Computed values

- AlGe5Bi2 (space group R-3m): r²SCAN+rVV10 formation enthalpy 0.12 eV/atom
- (NH4)5KTa6Cl20 (space group Cm, monoclinic), (20-1) surface plane: r²SCAN surface energy per unit area 0.11 J m⁻²
- K2Mn3F9 (space group Cmmm): r²SCAN+U largest atomic magnetic moment 4.01 μ_B, spontaneous magnetization 0.80 T, abs(P(E_F)) 100 %, ferromagnetic stabilization energy relative to the lowest competing magnetic order 14 meV per magnetic atom
- ScHfC2N5 (space group P-1, triclinic): r²SCAN+rVV10 theoretical density 5.68 g/cc, decomposition energy ΔE_d (compound minus competing phases) 78 meV atom⁻¹, cohesive energy E_c 6.58 eV/atom